Calculated properties

* LaScPt2 in Amm2: r2SCAN DOS within ~0.2 eV of EF 0.662 states/eV per atom, average band velocity magnitude at EF 4.024 10⁵ m/s
* Br4 Ca1 Cl4 Sr3 in Cm: SevenNet-l3i5 (machine-learned potential) volume 33 Å³/atom